HfO2 (space group Pca21), Al on Hf's site next to Si on Hf's site, charge 0, spin 1/2, about C1 symmetry, nucleus: O with 1 Si at 1.67 Å and 2 Hf at 2.22 to 2.33 Å, 2.67 Å from the atom with the most spin | r2SCAN on HSE06 geometries (remark: a lower, rearranged state exists; the electron may be partly the host's own; the sign means little, as η is near 1) | ¹⁷O quadrupole coupling constant: 4.31 MHz